First-principles data

Sc2Zr2Cd (I4/mmm) / DFT (r2SCAN) / density: 5.585 g/cm³ / mean distance to the nearest neighbour: 3.134 Å / lattice constant a: 3.247 Å / lattice constant c: 21.70 Å / mean distance from the Cd site to its 12 nearest neighbours: 3.146 Å
CaGa2O4 (Fd-3m) / DFT (r2SCAN) / density: 4.932 g/cm³ / mean distance to the nearest neighbour: 2.043 Å / lattice constant a: 8.688 Å / mean distance from the Ca site to its 4 nearest neighbours: 2.160 Å
PbSnO3 (Cmcm) / hybrid DFT (HSE06) / density: 8.745 g/cm³ / mean distance to the nearest neighbour: 2.150 Å / lattice constant a: 3.200 Å / lattice constant b: 11.21 Å / lattice constant c: 7.912 Å / mean distance from the Pb site to its 8 nearest neighbours: 2.711 Å [experimental value: PbSnO3 (phase not stated): density = 8.1 g/cm³]
MgV2Br6 (C2/m) / r2SCAN+D3(BJ) (remark: not the ground state) / density: 4.327 g/cm³ / mean distance to the nearest neighbour: 2.639 Å / lattice constant a: 14.01 Å / lattice constant b: 3.807 Å / lattice constant c: 9.038 Å / β of the conventional cell: 105.4 °
Zn2Hg4Se3S3 (P1) / DFT (r2SCAN) / density: 6.944 g/cm³ / mean distance to the nearest neighbour: 2.444 Å / lattice constant a: 6.755 Å / lattice constant b: 7.178 Å / lattice constant c: 7.189 Å / mean distance from the Zn site to its 4 nearest neighbours: 2.385 Å
SbH (Ama2) / r2SCAN+D3(BJ) / density: 4.994 g/cm³ / mean distance to the nearest neighbour: 1.727 Å / lattice constant a: 4.349 Å / lattice constant b: 4.636 Å / lattice constant c: 8.098 Å / mean distance from the Sb site to its first shell of neighbours: 1.727 Å
ZrTe (I41md) / DFT (r2SCAN) / density: 7.468 g/cm³ / mean distance to the nearest neighbour: 2.925 Å / lattice constant a: 3.830 Å / lattice constant c: 13.27 Å / mean distance from the Zr site to its 6 nearest neighbours: 2.925 Å
SnGe3S3Te (Pm) / r2SCAN+rVV10 / density: 4.841 g/cm³ / mean distance to the nearest neighbour: 2.511 Å / lattice constant a: 4.728 Å / lattice constant b: 3.826 Å / lattice constant c: 10.63 Å / β of the conventional cell: 90.78 °
CdSiSb2 (I-42d) / DFT (r2SCAN) / density: 5.244 g/cm³ / mean distance to the nearest neighbour: 2.655 Å / lattice constant a: 6.348 Å / lattice constant c: 12.07 Å / mean distance from the Si site to its 4 nearest neighbours: 2.601 Å
Hg3MgZn3Se7 (P1) / hybrid DFT (HSE06) / density: 6.242 g/cm³ / mean distance to the nearest neighbour: 2.520 Å / lattice constant a: 7.239 Å / lattice constant b: 7.266 Å / lattice constant c: 7.298 Å / mean distance from Zn to its 4 nearest neighbours: 2.482 Å
Bi2Sn2O7 (C2/m), 12 GPa / DFT (r2SCAN) / density: 9.302 g/cm³ / mean distance to the nearest neighbour: 2.050 Å / mean distance from the Sn site to its 4 nearest neighbours: 2.028 Å
ZrV2C (Cmcm) / DFT (r2SCAN) / density: 6.639 g/cm³ / mean distance to the nearest neighbour: 2.279 Å / lattice constant a: 3.171 Å / lattice constant b: 9.246 Å / lattice constant c: 6.999 Å / mean distance from the Zr site to its 15 nearest neighbours: 2.866 Å
TiCu5 (F-43m) / DFT (r2SCAN) / density: 8.099 g/cm³ / mean distance to the nearest neighbour: 2.498 Å / lattice constant a: 6.693 Å / mean distance from the Ti site to its 16 nearest neighbours: 2.806 Å
ordered Mo0.5W0.5TiSi2 (Pmm2) / DFT (r2SCAN) / density: 6.841 g/cm³ / mean distance to the nearest neighbour: 2.571 Å / lattice constant a: 2.949 Å / lattice constant b: 7.815 Å / lattice constant c: 5.138 Å / mean distance from the Mo site to its 12 nearest neighbours: 2.753 Å
KLiAgVTe4 (I-4) / DFT (r2SCAN) / density: 4.506 g/cm³ / mean distance to the nearest neighbour: 2.724 Å / lattice constant a: 7.486 Å / lattice constant c: 9.408 Å / mean distance from the Ag site to its 4 nearest neighbours: 2.838 Å
Y2S (P4/nmm) / DFT (r2SCAN) / density: 4.500 g/cm³ / mean distance to the nearest neighbour: 2.725 Å / lattice constant a: 3.916 Å / lattice constant c: 10.10 Å / mean distance from the Y site to its first shell of neighbours: 2.760 Å